Experiment gives Al2O3 (phase not stated) a mean surface energy of 0.905 J/m² (polycrystal). With LDA, we obtain for the (100) face of θ-aluminum oxide (C2/m, monoclinic) (film 17.4 angstroms in thickness) (remark: doubtful: it includes the strain energy of another functional's geometry) a surface energy of 1.19 J/m2. With PW91, we obtain for the (010) face of orthorhombic RbC2N3 (Pbcm, orthorhombic) (film 9.8 angstroms in thickness) (remark: doubtful: it includes the strain energy of another functional's geometry) a surface energy of 0.06 J/m2. With PBEsol, we obtain for the (001) surface of B20 MnSi (P213) (9.0 Å film) a surface energy of 2.45 J/m2. With r²SCAN, we obtain for the (110) face of double perovskite Ba2CaMoO6 (film 8.8 angstroms in thickness) a surface energy of 1.06 J/m2. With PBEsol, we obtain for the (010) surface of SrGa2Al2 (Imm2) (6.7 Å film) a surface energy of 0.88 J/m2. Calculations on the (010) face of orthorhombic Ge2N2O (Cmc2_1, orthorhombic) (film 5.8 angstroms in thickness) with MACE-MPA-0 (machine-learned potential) yield a surface energy of 1.41 J/m2. With PBE, we obtain for the (110) face of B1 zinc oxide (film 9.2 angstroms in thickness) a surface energy of 1.38 J/m2. With LDA, we obtain for the (110) face of monoclinic TiMo (C2/m, monoclinic) (film 9.8 angstroms in thickness) a surface energy of 2.76 J/m2. With SCAN, we obtain for the (110) face of rutile tin dioxide (film 13.5 angstroms in thickness) (remark: doubtful: it includes the strain energy of another functional's geometry) a surface energy of 1.37 J/m2. Calculations on the (11-20) face of hexagonal MoSiC2 (P6_3mc, hexagonal) (film 4.6 angstroms in thickness) with PET-MAD-S 1.6 (machine-learned potential) yield a surface energy of 1.96 J/m2. Calculations on the (100) face of tetragonal MoCoNiSi6 (I4mm, tetragonal) (film 3.6 angstroms in thickness) with MACE-MPA-0 (machine-learned potential) yield a surface energy of 1.36 J/m2. With r2SCAN+D3(BJ)-ATM, we obtain for the (11-20) surface of Zn4S3Se (P3m1) (9.6 Å film) (remark: doubtful: it includes the strain energy of another functional's geometry) a surface energy of 0.56 J/m2.